DFT results

With PBE, we obtain for KCuH$_2$O$_2$ (Amm2) (remark: doubtful) a density of states within about 0.2 eV of the Fermi energy of 0.120 states/eV per atom. Calculations on Fe$_3$NiB$_4$ (Cm) (+1% uniaxial strain along [100]) with PBE yield a density of states within about 0.2 eV of the Fermi energy of 0.631 states/eV per atom, a spin polarization ratio near the Fermi energy of -21.13 %, a largest on-site spin moment of 1.115 μB, an energy difference ΔE with respect to the unstrained lattice of 0.656 meV atom⁻¹ and a uniaxial stress (tension positive) of 2.577 GPa. With vdW-DF-cx, we obtain for GaVCGe (P3m1) a density of states within about 0.2 eV of the Fermi energy of 0.639 states/eV per atom, an average Fermi velocity of 2.809 10⁵ m/s, a spin polarization ratio near the Fermi energy of 32.72 % and a largest on-site spin moment of 0.468 μB. Calculations on IrCo$_2$Si$_6$ (Immm) with PBEsol yield a density of states within about 0.2 eV of the Fermi energy of 0.361 states/eV per atom. Calculations on SnTe (Fm$\bar{3}$m) (on the lattice of GeTe) with WC (remark: doubtful) yield a density of states within about 0.2 eV of the Fermi energy of 0.070 states/eV per atom. With PBE, we obtain for InBSb$_2$ (P$\bar{4}$m2) (-1% biaxial strain in the (001) plane) a density of states within about 0.2 eV of the Fermi energy of 0.154 states/eV per atom, an energy difference ΔE with respect to the unstrained lattice of 1.536 meV atom⁻¹ and a half-trace of the in-plane stress tensor (compression negative) of -0.941 GPa. Calculations on RuCoNiSi$_6$ (P3m1) (at 10 GPa) with r2SCAN+rVV10 yield a density of states within about 0.2 eV of the Fermi energy of 0.299 states/eV per atom. With r2SCAN, we obtain for BaAl$_4$ (I4/mmm) (at 8 GPa) a density of states within about 0.2 eV of the Fermi energy of 0.225 states/eV per atom. Calculations on Cu6AlGe (Pmm2) (+1% biaxial strain in the (100) plane) with r2SCAN yield a density of states within about 0.2 eV of the Fermi energy of 0.274 states/eV per atom, an energy difference ΔE with respect to the unstrained lattice of 1.946 meV atom⁻¹ and a half-trace of the in-plane stress tensor (compression negative) of 2.490 GPa. With PBE, we obtain for NiAs-type MoN (P63/mmc) a density of states within about 0.2 eV of the Fermi energy of 0.463 states/eV per atom and an average Fermi velocity of 6.995 10⁵ m/s. With PBE, we obtain for HfTiFe$_2$H$_2$ (Amm2) (+1.6% biaxial strain in the (001) plane) a density of states within about 0.2 eV of the Fermi energy of 0.784 states/eV per atom, a spin polarization ratio near the Fermi energy of -5.03 %, an energy difference ΔE with respect to the unstrained lattice of 4.631 meV atom⁻¹ and a half-trace of the in-plane stress tensor (compression negative) of 4.351 GPa. Calculations on In$_2$TeS (R$\bar{3}$m) (at 1 GPa) with PBE yield a density of states within about 0.2 eV of the Fermi energy of 0.508 states/eV per atom and an average Fermi velocity of 6.979 10⁵ m/s.